crystal  space group  system  method  remark  electron band mass [m₀]  experimental value
SbTlF₆  R3̄  -  HSEsol  -  0.93  -
BeAs₂  C2/c  -  r2SCAN meta-GGA  -  0.23  -
6H-SiC  P63mc  +0.75% shear strain between [1-100] and [11-20]  optB88-vdW  doubtful  0.52  unstrained SiC (6H, P63mc): electron mass = 0.61 m_e
Na₂MgSnSSe₃  Cm  -  DFT-LDA  -  0.23  -
CdAl4P4Te  R3m  -  r2SCAN meta-GGA  -  0.35  -
C₁₀H₁₄O₄Ni  P1̄  -  r²SCAN+rVV10  doubtful  7.21  -
HfZrTi2O8  Cm  -1.6% biaxial strain in the (001) plane  DFT (PBEsol)  -  0.92  -
B-Ta2O5  C2/c  +2% biaxial strain in the (100) plane, other dimensions held  r2SCAN meta-GGA  -  1.33  -
TlNO2  P3121  +2.4% biaxial strain in the (0001) plane, other dimensions held  optB88-vdW  -  1.16  -
BeZn₃TeS₃  Imm2  Cm configuration, 42% heteroatomic pairs  r2SCAN meta-GGA  -  0.24  -
C₁₄H₁₀B₂Cl₄O₄  P1̄  -  DFT-LDA  doubtful  3.30  -
ordered Cd₀.₈Zn₀.₂S  R3m  (0001) plane strained biaxially by +0.8%  vdW-DF2  -  0.13  -
rhombohedral MoS₂  -  +1.5% [11̄00]/[0001] shear strain  DFT-LDA  doubtful  0.58  MoS2 (P63/mmc): electron mass = 0.85 m_e (approximate, electron-doped surface layer, density of order 1e13 cm-2, ARPES)
Rb₃CoH₆  Fm3̄m  -  optB86b-vdW  -  0.71  -
Mg₂SiGeP₂As₂  P1  P1 configuration, 58% heteroatomic pairs  DFT (PBEsol)  doubtful  0.55  -
ZnTe  P6₄22  at a pressure of 2 GPa  TASK  -  0.24  ZnTe (phase not stated) at ambient pressure: electron mass = 0.124 m_e (1.5 K, polaron mass)
Ca₃Ga₃Si₂SbO₁₄  P321  -  HSE06 hybrid DFT  -  0.44  -
PbCd₃SSe₃  P3m1  -  HSE06 hybrid DFT  -  0.29  -
cotunnite (PbCl2)  Pnma  -  GLLB-SC  -  0.96  -
ScCuOSe  R-3m  -  DFT (PBEsol)  -  1.24  -
C12H36Cl12O6S6Tc3  P-1  -  vdW-DF-cx  doubtful  8.75  -
NiPtF₆  P312  -  r2SCAN meta-GGA  -  1.87  -
Li₂Ga₂SiS₆  Cc  -  r2SCAN meta-GGA  -  0.47  -
CaSi₂O₅  C2/c  in the CaGe₂O₅ lattice  mBJ  -  0.46  -
SrAg₂S₂  I4/mmm  -  WC  -  0.14  -
ordered CdS₀.₂₅Se₀.₇₅  Pmm2  -  DFT-LDA  -  0.04  -
InSnO₃  P3̄1m  -  AM05  -  0.19  -
Cd₂BiPS₆  Cmc2₁  -  DFT-LDA  -  0.58  -
RbKLiAs  P2₁/m  -  DFT (PBEsol)  -  0.15  -
ZnGa3AsTe4  P1  -  DFT (PBEsol)  -  0.08  -
PbTa2O6  P-31m  -  DFT (PBEsol)  -  0.89  -
monoclinic ferrocene (C₁₀H₁₀Fe)  -  at a pressure of 1 GPa  mBEEF  doubtful  4.31  -